DFT results

## Fe₃Pb (space group P6₃/mmc)
MS-B86bl results
ΔE_f: 0.22 eV/atom